Computed values

| crystal | system | method | remark | result |
|---|---|---|---|---|
| Ga_As near the interface of Al₂O₃-capped, cation-terminated In₀.₅Ga₀.₅As(001) | 2.6 Å into the In0.5Ga0.5As from interface 1, the upper cation-terminated (001) face of In0.5Ga0.5As against Al2O3, at a site bonded to 2 Ga + 2 In, Fermi level at the VBM of In0.5Ga0.5As, against α-Ga and grey As | HSE06 hybrid DFT | one site in one model; includes a wider rearrangement of the stack; a hybrid's energy for a metal is a doubtful reference; not checked against measurements | formation energy (q = -1) 2.43 eV |
| an As vacancy near the interface of pseudomorphic In0.5Ga0.5As on InP(001) | 9.6 Å into the In0.5Ga0.5As from interface 2, at a site bonded to 2 Ga + 2 In, Fermi level at the VBM of In0.5Ga0.5As, against grey As | HSE06 hybrid DFT | one site in one model; not converged with the cell's size; not checked against measurements | formation energy (q = -1) 3.56 eV |
| near-interfacial O vacancy in the HfO₂/GaAs(001) heterostructure (Ga-terminated substrate) | 2.3 Å into the amorphous HfO2 from interface 2, the lower cation-terminated (001) face of GaAs against HfO2, at a site bonded to 3 Hf, Fermi level at the VBM of GaAs, against O2 molecules | HISS | one site in one model; the defect moves or rebonds away from this site; a charge may be bound only by the small cell; not checked against measurements | formation energy (q = +1) 4.69 eV |
| near-interfacial Cl_i defect in an a-HfO₂/a-In₃GaZn₂O₈ stack | 0.3 Å into the amorphous In3GaZn2O8 from interface 2, bonded to 1 O + 1 Zn at charge +1, bonded to 2 Hf + 1 Zn at charge -1, Fermi level at the VBM of amorphous In3GaZn2O8, against Cl2 molecules | r2SCAN meta-GGA | one site in one model; includes a wider rearrangement of the stack; the defect moves or rebonds away from this site; not converged with the cell's size; not checked against measurements | formation energy (q = -1) 2.56 eV |